We ran r2SCAN+rVV10 on monoclinic Ba$_2$CaGa$_2$P$_4$ in C2/m, #12 (absolute temperature 300 K) and found that its frequency below which heat is carried in 100 nm grains (50%) is 59 cm-1 and its frequency below which heat is carried in 100 nm grains (90%) is 166 cm-1.
When orthorhombic Cu$_2$ZnSiSe$_4$ is calculated with r2SCAN + spin-orbit coupling (remark: The undoped crystal's own electrons and holes change the coefficient by 10 μV/K or more up to 10¹⁸ per cm³ at 900 K, and the second set's often at heavier doping and lower temperature too. Those values hang on the gap, and on giving electrons and holes the same relaxation time. r2SCAN usually makes a gap too narrow. HSE06 gives these bands a gap of 1.64 eV), the undoped Seebeck coefficient with scattering by density of states (600 K) is -759 μV/K and the undoped Seebeck coefficient with scattering by density of states (900 K) is -503 μV/K.
We ran r2SCAN + spin-orbit coupling on holes in the valence band of orthorhombic CaSnO$_3$ in Cmcm, #63 and found that its Seebeck coefficient at 600 K (doping 1e+18 per cm³) is 862 μV/K, its Seebeck coefficient at 600 K (doping 1e+19 per cm³) is 664 μV/K, its Seebeck coefficient at 600 K (doping 1e+20 per cm³) is 466 μV/K and its Seebeck coefficient at 600 K (doping 1e+21 per cm³) is 268 μV/K.
When rhombohedral KPt$_2$Se$_3$ in R$\bar{3}$m, #166 is calculated with r2SCAN+rVV10 and r2SCAN, the electron Frohlich coupling is 0.419, the electron polaron binding is 6.2 meV, the electron polaron mass is 0.36 m_e, the hole Frohlich coupling is 0.712, the hole polaron binding is 10 meV and the hole polaron mass is 1.2 m_e.